{"formula": "NiPa2O6", "sg": "#150", "xc": "r2SCAN+U", "shear modulus [GPa]": 51, "Young's modulus [GPa]": 135}
{"formula": "Ta3Pt2B4", "sg": "#71", "xc": "DFT (r2SCAN)", "shear modulus [GPa]": 161, "Young's modulus [GPa]": 410}
{"formula": "CsMnN2", "sg": "#227", "xc": "DFT (r2SCAN)", "shear modulus [GPa]": 55, "Young's modulus [GPa]": 144}
{"formula": "Li2Ti4N5", "sg": "#164", "xc": "DFT (r2SCAN)", "shear modulus [GPa]": 159, "Young's modulus [GPa]": 373}
{"formula": "SrCaMgGeSiO7", "sg": "P21", "xc": "r2SCAN+rVV10", "shear modulus [GPa]": 38, "Young's modulus [GPa]": 101}
{"formula": "Ge3SeS2", "sg": "#12", "xc": "r2SCAN+rVV10", "shear modulus [GPa]": 22, "Young's modulus [GPa]": 54}
{"formula": "ordered LiY7Sn0.5Si7.5", "sg": "#25", "xc": "DFT (r2SCAN)", "shear modulus [GPa]": 60, "Young's modulus [GPa]": 144}
{"formula": "NaZn3InTe5", "sg": "#198", "xc": "r2SCAN+rVV10", "shear modulus [GPa]": 19, "Young's modulus [GPa]": 49}
{"formula": "Mn2FeN3", "sg": "#15", "xc": "DFT (r2SCAN)", "shear modulus [GPa]": 75, "Young's modulus [GPa]": 197}
{"formula": "RuRh", "sg": "#51", "xc": "DFT (r2SCAN)", "shear modulus [GPa]": 139, "Young's modulus [GPa]": 364}
{"formula": "Rb4Ge12Si11", "sg": "Pm-3n", "xc": "r2SCAN+rVV10", "shear modulus [GPa]": 42, "Young's modulus [GPa]": 102}
{"formula": "Be2TaN3", "sg": "Cmc21", "xc": "DFT (r2SCAN)", "shear modulus [GPa]": 84, "Young's modulus [GPa]": 216}
{"formula": "PbTiO3", "sg": "#148", "xc": "r2SCAN+U+rVV10", "shear modulus [GPa]": 31, "Young's modulus [GPa]": 76, "measured": "PbTiO3 (P4mm): Young's modulus 81 GPa (298 K)"}
{"formula": "NiPd5", "sg": "#129", "xc": "DFT (r2SCAN)", "shear modulus [GPa]": 61, "Young's modulus [GPa]": 164}
{"formula": "Mg4Al6O12Te", "sg": "#217", "xc": "DFT (r2SCAN)", "shear modulus [GPa]": 42, "Young's modulus [GPa]": 110}
{"formula": "Ti16C5N3", "sg": "#8", "xc": "DFT (r2SCAN)", "shear modulus [GPa]": 84, "Young's modulus [GPa]": 216}